First-principles data

wurtzite Al0.75Sc0.25N with Zn on 8.33% of the cation sites and Ti on 8.33% of the cation sites, stress-free, one quasi-random Al28Sc12Ti4Zn4N48 cell / r2SCAN+rVV10 / effective coordination number of Zn 3.9 / mean bond length of Zn 2.047 Å / effective coordination number of N 3.8 / mean bond length of N 1.940 Å
polar orthorhombic (Pca21) HfO2 with Zn on 9.38% of the cation sites and compensating vacancies on 4.69% of the O sites, stress-free, one quasi-random Hf29Zn3O61 cell / r2SCAN+rVV10 / effective coordination number of Zn 4.8 / mean bond length of Zn 2.078 Å / effective coordination number of Hf 6.5 / mean bond length of Hf 2.120 Å / effective coordination number of O 3.4 / mean bond length of O 2.117 Å